DFT results

When the N_O defect in a-In-Ga-Zn-O with a cation ratio of In:Ga:Zn = 2:2:1 (charge +1, as N bonded to an O, with O bonded to Zn at 2.11 Å, In at 2.15 Å, Zn at 2.28 Å, and N bonded to Zn at 1.96 Å, Ga at 1.99 Å, In at 2.13 Å) is calculated with DFT-r2SCAN (remark: a learned potential made the glass), the d_O-N is 1.513 Å, the maximum harmonic wavenumber ν̃_max of the defect atoms, host held fixed is 805 cm^-1, the q_Bader of that O is -0.89 e and the q_Bader of that N is -0.88 e. We ran scalar-relativistic r2SCAN on an isolated system of two neutral thallium atoms (lowest-energy state found, zero impact parameter, as a function of c.m. collision energy) (remark: not checked against measurements) and found that its minimum approach distance at an energy of 300 eV is 1.075 Å, its minimum approach distance at an energy of 1000 eV is 0.814 Å and its minimum approach distance at an energy of 3000 eV is 0.608 Å. When one cobalt atom on an unsupported, defect-free monolayer of 1H-TaS2 is calculated with r2SCAN+rVV10 on rev-vdW-DF2 geometries (remark: this method missed its lab check; noisy, as this method makes the sheet falsely magnetic), the E_sheet + E_free atom − E_sheet+atom at the most stable site is 3.80 eV and the ΔETS for atom permeation, referenced to the gas-phase atom is -1.34 eV. We ran HSE06 on r2SCAN geometries on a Zn atom (bonded to 4 O at 1.97 to 2.07 Å) in amorphous InGaZnO4 (cooled at 3 K/ps) (defect-free, quenched sample 1) (remark: such values missed their lab check; a learned potential made the glass) and found that its ⁶⁷Zn NMR quadrupolar coupling parameter C_Q is -16.4 MHz. When the gas-phase reaction [Pb(OEt)2]2 → 2 Pb(OEt)2 is calculated with a collision-limit estimate on ωB97M-V//PBE0-D3(BJ) (remark: not checked against measurements), the log₁₀ of the upper-bound high-pressure-limit rate coefficient in s⁻¹ at 200 °C is -0.1, the log₁₀ of the upper-bound high-pressure-limit rate coefficient in s⁻¹ at 300 °C is 3.4 and the log₁₀ of the upper-bound high-pressure-limit rate coefficient in s⁻¹ at 400 °C is 5.8. We ran HSE06-D3//r2SCAN+rVV10 on atomic O adsorbed on hydroxylated MgO(111), with 13.1 bridging OH per nm² (coverage 1.09 per nm², reacted: O2H (with OH from the surface, on Mg)) (remark: not checked against measurements; other products may be lower) and found that its adsorption energy with surface reaction, referenced to the gas-phase molecule (exothermic negative) is -1.83 eV. We ran CCSD(T)//PBE0-D3(BJ) on the gas-phase reaction NHCl2 → NHCl + Cl (remark: not checked against measurements) and found that its bond dissociation enthalpy at 298 K is 193.6 kJ/mol. When the reaction Hf(OtBu)4 → Hf(OtBu)3* + OtBu* (Hf(OtBu)4 = tetrakis(tert-butoxo)hafnium) on amorphous HfO2 with 6.7 OH per 100 Å² of surface (supercell area 2.39 nm², p_gas = 10 Pa) is calculated with transition-state theory on rev-vdW-DF2//r2SCAN+rVV10 (remark: this method missed its lab check on sticking probabilities; a higher saddle may lie on the way; an approximate top, which may be no true saddle; one patch of a glass that a learned potential made; the product can fall back, so it assumes a further step that takes 1 s; with estimated vibrations), the log10(net TOF / s⁻¹) at 150 °C, without competing reactions is -6.6, the log10(net TOF / s⁻¹) at 250 °C, without competing reactions is -9.4, the log10(net TOF / s⁻¹) at 350 °C, without competing reactions is -11.3 and the log10(net TOF / s⁻¹) at 450 °C, without competing reactions is -12.7. When the O self-interstitial in cubic O3Y2 (space group Ia-3, no. 206) (charge +1, spin 1/2, about C1 symmetry, nucleus: O with 4 Y at 2.22 to 2.33 Å, 2.94 Å from the atom with the most spin) is calculated with r2SCAN on HSE06 geometries, the nuclear quadrupole coupling constant of ¹⁷O is -1.08 MHz and the Voronoi atomic spin population ρ is 0.029 electrons. When AlH(CH3)2Cl(ads) + Ti(CH3)Cl2(ads) → Ti(CH3)2Cl2(ads) + AlH(CH3)Cl(ads) on Al-terminated γ-TiAl(110) is calculated with rev-vdW-DF2 (remark: this method missed its lab check; a bond is so stretched that an adsorbate may be little more than its pieces; close to its periodic image, so may depend on the cell's size; a lower path, on which other bonds change too, may exist; the barrier may be far too high, as the path may not begin at the reactant's lowest pose; only an estimate, as no saddle converged), the activation barrier with respect to the separately adsorbed reactants is 0.76 eV. We ran r2SCAN+rVV10//rev-vdW-DF2 on cyclo[CH2CHCHCHCH2CHCHCH] on Si-terminated PtSi(011) (axes b < a < c) (remark: the same calculation in rev-vdW-DF2 missed its lab check) and found that its E_form using CH4 gas and H2 gas as references is 7.52 eV. We ran HSE06 on r2SCAN geometries on an O atom (bonded to 2 Ga and 2 Zn; to 2 Ga and 1 Zn without the defect; 2.80 Å from the defect) at an O vacancy holding one H (charge -1; as H on metal; the missing O was bonded to 1 In, 1 Ga and 2 Zn; nearest metals Zn at 1.6 Å, In at 1.6 Å, Zn at 2.1 Å, Zn at 2.4 Å and Ga at 2.9 Å) in amorphous In-Ga-Zn oxide (In:Ga:Zn = 1:1:4) (remark: such values missed their lab check; a learned potential made the glass; it may ionize in a larger cell; metals trap two of the electrons, and in HSE06 such forms are almost never as stable as charge +1) and found that its C_Q(¹⁷O) is 3.39 MHz. When Zr-doped tetragonal HfO2 (P42/nmc) with 75% of the cation sites substituted (0 GPa, Zr24Hf8O64 quasirandom supercell, single configuration) is calculated with r2SCAN+rVV10 (remark: not checked against measurements), the isotropic aggregate bulk modulus, (KV + KR)/2 is 199 GPa and the G_VRH is 77 GPa. We ran rev-vdW-DF2//r2SCAN+rVV10 on an inhibitor layer of butanethiol (bound by BuSH → C4H9S* + H*) on bare C54 TiSi2(001) surface (surface cell area 1.57 nm²) (remark: r2SCAN+rVV10 missed its lab check on layers' densities and losses; the slab has a lower form) and found that its maximum coverage before sites run out or added molecules gain over 1.4 eV less than the first is 5.1 molecules per nm². We ran PBE0-D3(BJ)//ωB97X-D3(BJ) on the gas-phase dissociation 1,3-C4H6 → C2H3 + C2H3 (parent molecule: 1,3-butadiene) (remark: not checked against measurements) and found that its D_0 is 4.87 eV. When the reaction O-H* + Hf(OtBu)4 → O-Hf(OtBu)3* + tBuOH (Hf(OtBu)4 = tetrakis(tert-butoxo)hafnium) at a full inhibitor layer of acetic acid (bound by AcOH + OH* → C2H3O2* + H2O; 3.4 per nm²) on amorphous SiO2 with 4.1 OH per nm² (1.45 nm² cell) is calculated with ωB97M-V//r2SCAN+rVV10 (remark: not checked against measurements; an unconfirmed saddle; one patch of a glass that a learned potential made; the slab has a lower form), the ΔETS (vs. separated reactants) is -0.63 eV and the energy barrier with respect to the adsorbed state is 0.72 eV. We ran PBE0-D3(BJ)//ωB97X-D3(BJ) on the gas-phase dissociative electron attachment e⁻ + SnCl4(OMe2) → SnCl3(OMe2) + Cl⁻ (remark: not checked against measurements) and found that its reaction threshold energy from thermochemistry at 0 K is -0.16 eV. We ran harmonic transition-state theory on RPBE//rev-vdW-DF2 on the reaction Ru(chd)* → Ru* + chd* on Ru/Si-terminated CsCl-type RuSi(110) (chd: 1,3-cyclohexadiene) (remark: only an estimate, as no saddle converged) and found that its log10 of the forward rate constant in s⁻¹ at 200 °C is -12.0, its log10 of the forward rate constant in s⁻¹ at 300 °C is -7.7, its log10 of the forward rate constant in s⁻¹ at 400 °C is -4.7 and its log₁₀(k_−1/s⁻¹), reverse step, per site with θ = 1 for each reacting adsorbate, T = 300 °C is 5.8. We ran r2SCAN-D4//ωB97X-D3(BJ) on the gas-phase dissociation SnCl4(py) → SnCl4 + pyridine (py: pyridine) (remark: not checked against measurements) and found that its D_0 is 0.71 eV. We ran RPBE on r2SCAN geometries on the (110) generalized stacking fault at u = 0.5b (b = 1/2[1-11]) in a bcc W0.5Ta0.5 random solid solution (without solute segregation) (remark: not checked against measurements) and found that its E_GSF is 1214 mJ/m². We ran rev-vdW-DF2 on CNC(CH3)NC adsorbed on the Co/Si termination of CoSi(100) and found that its net Bader charge of the adsorbate is -0.48 e, its adsorption-induced work function change at a coverage of one adsorbate per 1.17 nm² is -0.63 eV and its upper end of the adsorbate's harmonic vibrational spectrum is 3059 cm^-1. When I⁻ formation from gaseous CHBrI by electron-induced ion-pair dissociation, leaving CHBr⁺ is calculated with r2SCAN-D4//ωB97X-D3(BJ) (remark: not checked against measurements), the reaction threshold energy from thermochemistry at 0 K is 8.46 eV. We ran DFT-HSE06 on a Mg-for-Y substitution in YAG (Al5O12Y3) and found that its d_min(Mg–O), q = +3 is 1.98 Å, its magnitude of the Mg displacement from its lattice site for defect charge +3 is 0.64 Å, its d_min(Mg–O), q = +1 is 2.16 Å, its magnitude of the Mg displacement from its lattice site for defect charge +1 is 0.40 Å, its d_min(Mg–O), q = 0 is 2.12 Å and its magnitude of the Mg displacement from its lattice site for defect charge 0 is 0.45 Å. We ran DFT-PBEsol on a F-for-N substitution in θ-NTa (remark: not checked against measurements) and found that its lowest eigenvalue of the elastic dipole tensor (positive for lattice expansion) is 4.7 eV, its P2, elastic dipole tensor eigenvalue with P1 ≤ P2 ≤ P3 (positive for expansion) is 4.7 eV and its maximum eigenvalue of the elastic dipole tensor Pij (positive = expansive) is 13.1 eV.